Computed values

- Sc8PtCu2 (space group C2/m, #12): r²SCAN average volume per atom 20 Å³/atom
- Y5Ir19P12 (space group P-62m, #189): r²SCAN average volume per atom 15 Å³/atom
- Ba8PdPt4 (space group Cm, #8): r²SCAN average volume per atom 38 Å³/atom
- Ba2Pd6ZnP (space group R-3m, #166): r²SCAN average volume per atom 21 Å³/atom